Within LAK, Ag6BiSbSe6 in R3, rhombohedral (remark: doubtful: it includes the strain energy of another functional's geometry) is found to have an excess enthalpy over a mechanical mixture of R3c Ag3SbSe3 and R3c Ag3BiSe3 of 3.867 meV atom⁻¹.